Simulation summary

| Compound | Space group | Method | Result |
|---|---|---|---|
| BiScB2O6 | R-3, No. 148 | r²SCAN | elastic constant (C15) -12.2 GPa |
| CaNi4Au8 | I4/mmm | r²SCAN | elastic constant (C11) 205 GPa; elastic constant (C12) 72.6 GPa; elastic constant (C13) 82.6 GPa; elastic constant (C33) 170 GPa; elastic constant (C44) 32.8 GPa; elastic constant (C66) 32.7 GPa |
| Hg2Ag2BaO4 | P4/nbm, No. 125 | r²SCAN | elastic constant (C11) 77.3 GPa; elastic constant (C12) 39.4 GPa; elastic constant (C13) 44.3 GPa; elastic constant (C33) 125 GPa; elastic constant (C44) 14.4 GPa; elastic constant (C66) 27.7 GPa |
| TlAgTe | Pnma | r2SCAN+rVV10 | elastic constant (C11) 51.6 GPa; elastic constant (C12) 35.7 GPa; elastic constant (C13) 39.7 GPa; elastic constant (C22) 64.0 GPa; elastic constant (C23) 41.2 GPa; elastic constant (C33) 50.2 GPa |
| Mn6DyGe6 | P6/mmm, No. 191 | r²SCAN | elastic constant (C11) 266 GPa; elastic constant (C12) 64.9 GPa; elastic constant (C13) 56.8 GPa; elastic constant (C33) 319 GPa; elastic constant (C44) 83.7 GPa |
| GaFeMnO4 | Imma, No. 74 | r2SCAN+U | elastic constant (C44) 88.9 GPa; elastic constant (C55) 91.9 GPa; elastic constant (C66) 41.0 GPa |
| Sn4Pt2CaSr | Amm2, No. 38 | r²SCAN | elastic constant (C44) 25.2 GPa; elastic constant (C55) 15.9 GPa; elastic constant (C66) 56.3 GPa |
| Ir2BaAsP | I4mm, No. 107 | r²SCAN | elastic constant (C11) 223 GPa; elastic constant (C12) 95.1 GPa; elastic constant (C13) 55.5 GPa; elastic constant (C33) 117 GPa; elastic constant (C44) 31.9 GPa; elastic constant (C66) 107 GPa |